Calculated properties

[DFT-PBEsol] TiSiC2 in P3m1: B0 = 180 GPa
[DFT-PBEsol] RhW in Pmma: B0 = 321 GPa
[DFT-PBEsol] ZnFeCo2 in P4/mmm: B0 = 197 GPa
[DFT-PBEsol] WScCa2O6 in C2/m: B0 = 169 GPa
[DFT-PBEsol] Hf3Ru4Si in Im-3m: B0 = 229 GPa
[PET-OMat-S (machine-learned potential)] Cu5AgAl2 in P4/mmm: B0 = 122 GPa
[DFT-PBEsol] GaBaSb in P3m1: B0 = 39 GPa
[DFT-PBEsol] Cd6SSe2Te3 in P3m1: B0 = 46 GPa